Relaxed structures from a DFT study of the reaction Ni(CH2CHCH2)(Cp)* → Ni(cyclo[CCHCHCHCH])(CH2CHCH2)* + H* on Ni-terminated δ-Ni2Si(100) (axes b < a < c) precovered with 1.9 CH2CHCH2 per nm²

They can include metastable forms and reference structures, such as a clean host or a free molecule. Learned potentials proposed many of the starting structures, and made any amorphous part.

A slab (C6H10Ni48Si24), relaxed in rev-vdW-DF2 with the first 32 atoms held:
88
Lattice="10.2355 0 0 -0.551 10.2207 0 0 0 25" pbc="T T F"
Ni 0.311 1.679 6
Ni 7.85 4.234 6
Ni 5.154 6.789 6
Ni 2.457 9.344 6
Ni 4.737 0.949 6.646
Ni 2.041 3.504 6.646
Ni 9.58 6.059 6.646
Ni 6.883 8.614 6.646
Si 9.008 0.055 6.872
Si 6.311 2.61 6.872
Si 3.615 5.165 6.872
Si 0.918 7.72 6.872
Si 2.542 1.332 7.232
Si -0.155 3.887 7.232
Si 7.384 6.443 7.232
Si 4.687 8.998 7.232
Ni 8.507 2.226 7.459
Ni 5.81 4.782 7.459
Ni 3.114 7.337 7.459
Ni 0.417 9.892 7.459
Ni 6.777 0.401 8.104
Ni 4.081 2.956 8.104
Ni 1.384 5.511 8.104
Ni 8.923 8.067 8.104
Ni 0.762 2.154 8.508
Ni 8.3 4.709 8.508
Ni 5.604 7.264 8.508
Ni 2.907 9.819 8.508
Ni 9.268 0.329 9.154
Ni 6.571 2.884 9.154
Ni 3.874 5.439 9.154
Ni 1.178 7.994 9.154
Si 4.997 1.216 9.336
Si 2.304 3.765 9.334
Si 9.827 6.336 9.314
Si 7.135 8.889 9.355
Si 3.346 7.595 9.739
Si 8.749 2.468 9.788
Si 6.039 5.024 9.791
Si 0.647 10.143 9.768
Ni 0.098 4.157 9.905
Ni 7.602 6.682 9.935
Ni 4.923 9.246 9.93
Ni 2.784 1.573 9.959
Ni 7.198 0.846 10.534
Ni 9.292 8.5 10.496
Ni 4.523 3.371 10.575
Ni 1.854 5.984 10.62
Ni 0.388 1.767 11.043
Ni 7.927 4.275 11.044
Ni 5.1 6.848 11.055
Ni 2.499 9.335 11.059
Ni 9.591 6.032 11.541
Ni 4.693 0.952 11.575
Ni 2.062 3.483 11.574
Ni 6.843 8.575 11.591
Si 0.874 7.687 12.045
Si 3.594 5.134 12.055
Ni 0.33 9.863 12.103
Ni 8.509 2.202 12.228
Si 6.275 2.55 12.213
Si -0.122 3.875 12.238
Ni 5.84 4.792 12.194
Si 7.4 6.435 12.272
Si 4.643 9.009 12.256
Si 8.353 10.2 12.305
Si 2.515 1.279 12.354
Ni 3.078 7.318 12.551
Ni 6.728 0.377 12.883
Ni 8.923 8.029 12.855
Ni 4.124 3.045 12.968
Ni 1.349 5.507 13.009
C 2.51 1.157 14.324
H 3.148 0.301 14.592
C 2.8 7.329 14.563
H 1.491 1.013 14.71
C 3.1 2.472 14.707
H 2.136 8.176 14.778
H 2.379 3.272 14.887
C 2.254 6.016 14.852
H 3.827 7.481 14.918
C 4.447 2.698 14.98
C 0.892 5.685 14.99
H 5.136 1.857 15.089
H 2.996 5.238 15.057
H 0.142 6.475 15.088
H 4.767 3.638 15.434
H 0.617 4.722 15.427
